formula	space group	case	method	result
Si4GeSn3	P3m1	-1.6% biaxial strain in the (0001) plane	r²SCAN	V/N 25.0 Å³/atom
Fe2In3	P-3m1	-	LDA	V/N 17.5 Å³/atom
Al2Fe7	P-3m1	at 5 GPa	GGA-PBEsol	magnetic moment per atom 1.49 μ_B/atom
Cd3P2O8	P-1	-	HSE	calculated band gap Eg 4.06 eV
WCu2Al	P4/mmm	-	HSE	elastic constant C13 150.6 GPa; elastic constant C33 201.4 GPa; elastic constant C44 154.4 GPa; Poisson's ratio (Voigt–Reuss–Hill average) 0.284; longitudinal wave speed cL in a polycrystal 5.366 km s⁻¹; polycrystalline transverse sound velocity 2.949 km s⁻¹
HfNi2Ru4Zn	Amm2	-2.25% biaxial strain in the (001) plane	r²SCAN	V/N 13.4 Å³/atom
Mg3S2Se	P-4m2	-	PET-OMat-S+D3(BJ) (machine-learned potential)	ΔHf -1.40 eV/atom
As2CeCoNi	P4/nmm	-2.4% uniaxial strain along [110]	r²SCAN	calculated band gap Eg 0.00 eV